- CaSi2O5 [P21/c]: r2SCAN+rVV10 bulk modulus 83 GPa; vs experiment: CaSi2O5 (titanite A2/a, C2/c): bulk modulus 178.2 GPa (isothermal, A2/a phase stable above about 0.2 GPa, K' fixed at 4, high-pressure X-ray diffraction)
- Tl2YSb4O12Cl [Cm]: r2SCAN+rVV10 shear elastic modulus 81 GPa, E 204 GPa